First-principles data

| formula | space group | case | functional | remark | ω_max(Γ) [cm^-1] |
|---|---|---|---|---|---|
| CaIn2SnO6 | R3 | at 12 GPa | HISS | without LO-TO splitting | 716 |